DFT results

According to DFT-PBEsol, Hf₀.₅Zr₀.₅O₂ in the polar orthorhombic Pca2_1 phase (film orientation (101), biaxial strain +2%, one Hf₁₆Zr₁₆O₆₄ SQS, switching path: uniform, via tetragonal) (remark: not checked against measurements; the tetragonal structure is distorted) has a polarization switching barrier of 41.3 meV per formula unit and a spontaneous polarization P_s (half the switched charge along c) of 48.8 μC/cm2.
According to DFT (LDA), FE-phase HfO₂ (Pca21) with [Y] = 6.25% of cation sites, compensating [V_O] = 1.56% of O sites and the dopants filling consecutive cation c-planes one by one (zero stress, Hf₃₀Y₂O₆₃ supercell, homogeneous switching via Pbcm with O atoms crossing the cation planes) (remark: not checked against measurements) has a polarization switching barrier of 155.3 meV per formula unit, an energy difference between the reversed and initial states at fixed dopant positions of -0.1 meV per formula unit and a spontaneous polarization P_s (half the switched charge along c) of 65.6 μC/cm2.
At the r2SCAN+rVV10 level, La,Nb-codoped polar orthorhombic HfO₂ (Pca2₁) with 6.25% La and 6.25% Nb on the cation sites (Hf₂₈La₂Nb₂O₆₄ SQS (one configuration), (001) film strained biaxially by -2%, collective polarization reversal, anions crossing the cation planes, Pbcm-mediated) (remark: not checked against measurements) shows a polarization switching barrier of 131.2 meV per formula unit, an energy difference between the reversed and initial states at fixed dopant positions of 1.8 meV per formula unit and a spontaneous polarization P_s (half the switched charge along c) of 67.2 μC/cm2.
At the DFT-PBEsol level, wurtzite Zn0.67Mg0.33O with Ga on 4.17% of the cation sites and compensating vacancies on 2.08% of the cation sites (stress-free, one quasi-random Zn29Mg16Ga2O48 cell, lowest unconstrained path found for polarization reversal in 48 formula units) (remark: not checked against measurements) shows a polarization switching barrier of 41.8 meV per formula unit.
According to DFT (LDA), polar orthorhombic (Pca21) Hf0.5Zr0.5O2 with uncompensated vacancies on 3.12% of the O sites ((111) film at +2% biaxial strain, one quasi-random Hf16Zr16O62 cell, uniform polarization reversal through the tetragonal structure) (remark: not checked against measurements; the tetragonal structure is distorted) has a polarization switching barrier of 54.0 meV per formula unit, an energy difference between the reversed and initial states at fixed dopant positions of -3.3 meV per formula unit and a spontaneous polarization P_s (half the switched charge along c) of 53.8 μC/cm2.
At the DFT (LDA) level, ZrO₂ in the polar orthorhombic Pca2_1 phase ((101) orientation, +2% biaxial strain, uniform P reversal, SA pathway (O across the cation planes) via Pbcm) (remark: not checked against measurements) shows a polarization switching barrier of 165.1 meV per formula unit and a spontaneous polarization P_s (half the switched charge along c) of 69.3 μC/cm2.
At the DFT-PBEsol level, Al,Nb-codoped polar orthorhombic HfO₂ (Pca2₁) with 6.25% Al and 6.25% Nb on the cation sites ((001) film with ε_xx = ε_yy = 0% in the film plane, one Hf₂₈Al₂Nb₂O₆₄ SQS supercell, homogeneous reversal, former spacer layers carrying the polarization afterwards and former polar layers acting as spacers) (remark: not checked against measurements) shows a polarization switching barrier of 40.3 meV per formula unit, an energy difference between the reversed and initial states at fixed dopant positions of 8.8 meV per formula unit and a spontaneous polarization P_s (half the switched charge along c) of 49.7 μC/cm2.
At the DFT-PBEsol level, Pca2₁ Hf₀.₅Zr₀.₅O₂ with 3.12% Zn on cation sites, compensated by vacancies on 1.56% of O sites (film orientation (111), biaxial strain -2%, one Zr₁₆Hf₁₅ZnO₆₃ SQS, switching path: uniform, via tetragonal) (remark: not checked against measurements; the tetragonal structure is distorted) shows a polarization switching barrier of 43.6 meV per formula unit, an energy difference between the reversed and initial states at fixed dopant positions of 12.3 meV per formula unit and a spontaneous polarization P_s (half the switched charge along c) of 52.9 μC/cm2.
According to HSE06 on r2SCAN+rVV10 geometries, Pca2₁ ZrO₂ with 6.25% La on cation sites, compensated by vacancies on 1.56% of O sites ((001) film under +2% biaxial strain, one quasirandom Zr₃₀La₂O₆₃ supercell, lowest of the unconstrained polarization-reversal paths found, 32 f.u. reversed) (remark: not checked against measurements) has a polarization switching barrier of 27.0 meV per formula unit.
At the DFT-PBEsol level, polar orthorhombic (Pca21) HfO2 with Ca on 6.25% of the cation sites and compensating vacancies on 3.12% of the O sites ((001) film at 0% biaxial strain, one quasi-random Hf30Ca2O62 cell, uniform polarization reversal with oxygen crossing the cation planes, through Pbcm) (remark: not checked against measurements) shows a polarization switching barrier of 156.1 meV per formula unit, an energy difference between the reversed and initial states at fixed dopant positions of 0.0 meV per formula unit and a spontaneous polarization P_s (half the switched charge along c) of 64.5 μC/cm2.
At the DFT-PBEsol level, wurtzite ZnS with Ca on 25% of the cation sites (stress-free, one quasi-random Zn36Ca12S48 cell, uniform polarization reversal through the layered hexagonal structure) (remark: not checked against measurements) shows a polarization switching barrier of 190.3 meV per formula unit, an energy difference between the reversed and initial states at fixed dopant positions of 6.6 meV per formula unit and a spontaneous polarization P_s (half the switched charge along c) of 54.5 μC/cm2.
At the HSE06 on r2SCAN+rVV10 geometries level, wurtzite AlN with Mg on 8.33% of the cation sites and Si on 8.33% of the cation sites ((0001) film at +2% biaxial strain, one quasi-random Al40Mg4Si4N48 cell, uniform polarization reversal through the layered hexagonal structure) (remark: not checked against measurements) shows a polarization switching barrier of 274.5 meV per formula unit.